DFT results

Within PBEsol, Zn₄Ni₅Ir in P4/mmm is found to have a volume of 11.6 Å³/atom.